1. GaAl₃O₆ (R3), Ga-site Ge (Ge_Ga), 1 in 4: LDA substitutional energy 3.04 eV
2. germanium diselenide(010) (Fdd2), 10.1 Å film: r2SCAN (remark: doubtful: it includes the strain energy of another functional's geometry) surface energy per unit area 0.28 J/m2